First-principles data

Calculations on FeTa2V [P4/mmm] with DFT (LDA) yield a magnetization M of 0.00 Bohr magnetons per atom.

Calculations on Mg10SSeTe8 [C222] with WC (remark: doubtful: it includes the strain energy of another functional's geometry) yield a formation enthalpy of -0.92 eV atom⁻¹.

With optB88-vdW, we obtain for TiTaWAl [P4mm] a density of electronic states g(E) within roughly 0.2 eV on either side of the Fermi level of 0.568 states/eV per atom and a mean Fermi speed of 2.908 10⁵ m/s.

Calculations on Ni10PbSiAs2 [I4/mmm] with DFT-r2SCAN yield a volumetric mass density of 9.271 g/cm³, a mean nearest-neighbor separation of 2.393 angstrom, a lattice parameter a of 5.332 angstrom, a lattice parameter c of 12.25 angstrom, a mean bond length at the Pb site for 12-fold coordination of 2.638 angstrom and a mean bond length at the Si site for 12-fold coordination of 2.513 angstrom.

With r²SCAN+rVV10, we obtain for a sheet of ilmenite-type SnTiO3 [R-3] (1 layer) an energy of cleavage of 0.25 J/m^2.

With rev-vdW-DF2, we obtain for IrNiScTi(110) surface [F-43m] (6.6 Å thick film) (remark: doubtful: it includes the strain energy of another functional's geometry) a surface energy σ of 1.76 J/m^2.

Calculations on Al4Cu5Ni [P3m1] with r²SCAN-L yield a density of electronic states g(E) within roughly 0.4 eV on either side of the Fermi level of 0.490 states/eV per atom.

With DFT-PBEsol, we obtain for a neutral missing O atom (next to 1 V) in O5SrV2 [P21/m] (supercell size: 32 atoms) (remark: doubtful: it relaxed to a cell whose proportions differ from the given one's by over 8%) a total magnetic moment per cell of 1.996 μB and a highest spin moment of any atom of 2.157 μB.

Calculations on a Ga substitutional on Sn (site 1 of 2) in CaRu4Sn6 [I-42m] (1 out of 18) with DFT-r2SCAN yield an energy of substitution of 0.51 eV.

With WC, we obtain for a (001) surface slab of Ag5Au6In (approximately 12 Å in thickness, {110}-oriented in the parent tetragonal frame, copper in place of the outermost gold) an E_vac − EF of 4.07 eV.

Calculations on the (100) surface of MgCd2Hg2S5 [Imm2] (6.2 Å film) with DFT-HSE06 yield a surface energy σ of 0.39 J/m^2.

Calculations on MgCoNi2N [P4/mmm] with DFT-PBEsol yield a density of electronic states g(E) within roughly 0.4 eV on either side of the Fermi level of 0.664 states/eV per atom, a spin polarization around the Fermi energy of -17.66 % and a highest spin moment of any atom of 1.018 μB.